DFT results

crystal	symmetry	theory	formation energy per atom [eV/atom]
La3ZnN	P4/mmm	WC	-0.72
CsRbLi2Se2	P4mm	SevenNet-l3i5 (machine-learned potential)	-1.20
CsBrCl2	R-3m	PET-MAD-S 1.6 (machine-learned potential)	-1.33
TaNbMo3	I4mm	LAK	-0.15